First-principles data

| crystal | symmetry | case | theory | bulk modulus [GPa] |
|---|---|---|---|---|
| Bi₂MgO₆ | P3̄1m | - | HSE06 | 109 |
| cubic perovskite TaAgO₃ | - | at the lattice parameters of KTaO₃ | r2SCAN | 203 |